{"compound": "the gas-phase reaction SiHMe(OEt)2 + HF → SiHMeF(OEt) + EtOH", "method": "r2SCAN-D4//PBE0-D3(BJ)", "remark": "not checked against measurements", "reaction enthalpy at 298 K [kJ/mol]": -44.3}
{"compound": "α-cristobalite SiO2(101) with 4.9 single silanols per nm²", "system": "band of the skeletal bend at Si bonded to three Cl and O (mixed with the antisymmetric Si-Cl stretch of Cl bonded to Si; bend of OH bonded to Hf; one mode per cell) at the reacting site after the step Hf-O-H* + SiCl4 → Hf-O-SiCl3* + HCl (earlier: HfCl4 binds at O-H and loses Cl as HCl, then H2O replaces the grafted group's Cl with OH, releasing HCl (three times)), 1.6 nm² cell", "method": "rev-vdW-DF2", "remark": "not checked against measurements; the product may have lower forms", "infrared intensity (per cell, field normal to the surface) [km/mol]": 72}